Calculated properties

Crystal  Symmetry  Case  Functional  Remark  CBM effective mass [m0]  measured
Mg8S7Se  P3m1  -  DFT (PBE)  -  0.26  -
PbGeSi4N8  Pm  -  DFT (LDA)  -  0.53  -
InCu7O4  P2/m  -  DFT (PBE)  doubtful: the gap is so narrow that the bands may be inverted  0.20  -
GeSi<sub>5</sub>N<sub>8</sub>  Pm  +3.38% [001]/[010] shear strain  DFT (PBE)  -  0.46  -
HfZrO4  Pc  -  DFT (LDA)  -  1.90  -
WMoO<sub>6</sub>  Pmc2<sub>1</sub>  (001) biaxial strain, ε = +1.5%  rev-vdW-DF2  -  0.99  -
LiBiV<sub>2</sub>O<sub>7</sub>  C2  uniaxial strain ∥ [001]: -0.8%  DFT (PBEsol)  doubtful  1.99  -
YZnGaO4  R3m  +1.6% biaxial strain in the (10-10) plane, other dimensions held  DFT (PBEsol)  -  0.33  -
Pb<sub>3</sub>HfTi<sub>2</sub>O<sub>9</sub>  Cmm2  -  PBE+U  doubtful  1.00  -
Hf<sub>2</sub>ZrTiO<sub>8</sub>  Amm2  -  mBJ  doubtful  3.69  -
GeSi11  P-4m2  +3.6% biaxial strain in the (001) plane, other dimensions held  GFN1-xTB (tight binding)  -  0.40  -
Mg<sub>3</sub>Zn<sub>5</sub>O<sub>8</sub>  P3m1  uniaxial strain ∥ [1-100]: +3%  DFT (PBE)  -  0.25  -
ilmenite-type LiAsO<sub>3</sub>  -  -  DFT (PBEsol)  -  0.52  -
rutile GeO<sub>2</sub>  -  (100) biaxial strain, ε = -1%  DFT (PBEsol)  -  0.25  -
Ta<sub>3</sub>N<sub>5</sub>  Cmcm  under biaxial strain of -3.6% in the (001) plane, other dimensions fixed  DFT (LDA)  -  0.33  -
B1 CsI  -  (001) biaxial strain, ε = +1.5%  DFT (PBE)  -  0.35  unstrained CsI (CsCl type, Pm-3m): electron mass = 0.42 m_e (band mass, not polaron mass)
Zr3SiO8  P-43m  +3.6% uniaxial strain along [110]  DFT (PBEsol)  -  2.56  -
ZrSnSe4  I-4  -  DFT (PBEsol)  -  0.67  -
TiGeO4  Pnc2  -  vdW-DF-cx  -  1.41  -
Ga<sub>3</sub>PAs<sub>2</sub>  P3m1  uniaxial strain ∥ [1-100]: -2%  DFT (PBEsol)  doubtful  0.11  -
WMo<sub>3</sub>S<sub>8</sub>  Pmm2  -  GFN1-xTB (tight binding)  doubtful: it relaxed to a cell whose proportions differ from the given one's by over 8%  0.83  -
LaYAl<sub>2</sub>O<sub>6</sub>  I-42m  (001) biaxial strain, ε = -0.5%  DFT (PBEsol)  -  0.64  -
Zn2PI  P3m1  -  DFT (LDA)  -  0.18  -
Cd<sub>4</sub>SeS<sub>3</sub>  P-43m  -  PBEsol+D3(BJ)  -  0.09  -
BiSb3Te6  -  sheet  GLLB-SC  -  0.11  -
ScBN<sub>2</sub>  Cm  -  PW91  -  1.04  -
ScGa<sub>2</sub>In<sub>3</sub>N<sub>6</sub>  C2/m  -  mBJ  -  0.20  -
GeSi<sub>3</sub>C<sub>3</sub>Sn  C2  (001) biaxial strain, ε = +3%  optB88-vdW  -  0.26  -
GeBi2Te4  -  sheet, +1.6% uniaxial strain in its plane, at right angles to a shortest lattice vector, other dimensions held  PW91  -  0.12  -
Sc<sub>2</sub>Se<sub>3</sub>  Pnma  (100) biaxial strain, ε = -1%  revTPSS  doubtful: the gap is so narrow that the bands may be inverted  0.63  -
beta-Si3N4  P63/m  -0.75% biaxial strain in the (10-10) plane  DFT (PBEsol)  -  0.50  Si3N4 (amorphous): electron mass = 0.5 m_e (film, approximate value)
Zn2TiSnO6  R3  +1% uniaxial strain along [0001]  DFT (PBEsol)  -  1.28  -